[r2SCAN] tetragonal rhodium germanide Rh5Ge7 [I4mm, No. 107], arsenic substituting for germanium (site 1 of 3), 1 in 21: lattice constant a = 8.007 Å, lattice constant c = 6.069 Å, mean distance from the doped site to its 5 nearest neighbours = 2.496 Å, change in volume per atom = 0.081 %
[MACE-MPA-0 (machine-learned potential)] SnS2 [Fd-3m]: longitudinal speed of sound in a polycrystal = 4.254 km/s, transverse speed of sound in a polycrystal = 2.494 km/s, elastic Debye temperature = 286.0 K
[r2SCAN] LaRh2Pt3 [Cmmm]: density of states within about 0.4 eV of the Fermi level = 0.733 states/eV per atom, shear modulus (Hill average) = 80.86 GPa, Young's modulus (Hill average) = 212.6 GPa, Poisson's ratio (Hill average) = 0.315, longitudinal speed of sound in a polycrystal = 4.589 km/s, transverse speed of sound in a polycrystal = 2.386 km/s
[r2SCAN+SOC] hexagonal ZrRuAl intermetallic [P-62m, No. 189], (10-10)-oriented surface, 14.7 Å film (remark: doubtful: it includes the strain energy of another functional's geometry): surface energy = 1.88 J/m2
[MACE-MPA-0 (machine-learned potential)] monoclinic Ge6STe5 [Pm, No. 6], neutral germanium monovacancy (site 3 of 6), 24-atom cell, from the pure elements: formation energy = 0.52 eV
[PET-MAD-S 1.6 (machine-learned potential)] rhombohedral titanium carbide Ti8C5 [R-3m, No. 166], sulfur substituting for carbon (site 3 of 3), 1 in 10: substitution energy = 0.10 eV
[SG4] monoclinic Ga2AlNP2 [Cm, No. 8], neutral native phosphorus interstitial, 36-atom cell, from the pure elements (remark: doubtful: it includes the strain energy of another functional's geometry): formation energy = -1.92 eV
[PBEsol] NaAlPH [Cmc21]: hole mass (harmonic mean over directions) = 0.746 m_e
[r2SCAN+D3(BJ)] monoclinic InClBr2 [C2, No. 5]: calculated smallest direct gap = 3.403 eV
[HSE06] In2MnTeO8 [Cmmm]: calculated widest gap near the Fermi level = 2.222 eV, calculated gap between filled and empty levels = 2.222 eV, largest spin moment on one atom = 2.770 μB
[rev-vdW-DF2] hexagonal Sc2SbSe [P-6m2, No. 187]: density of states within about 0.2 eV of the Fermi level = 0.487 states/eV per atom, mean Fermi velocity = 3.974 10⁵ m/s
[HSE06] K2PbO3 [Cmc21], P substituting for O (next to 2 Pb), 1 in 18: lattice constant a = 10.96 Å, lattice constant b = 7.125 Å, lattice constant c = 6.083 Å, mean distance from the doped site to its 2 nearest neighbours = 2.609 Å, change in volume per atom = 5.390 %